## Ge (germanium), aluminum at a substitutional site paired with nitrogen at a substitutional site, ground-state configuration in each charge state
DFT-HSE06 results
remark: it may have changed its form
change in defect formation energy at -2% biaxial strain in the (001) plane, most favorable orientation, charge state -2, Fermi level at the VBM: -632 meV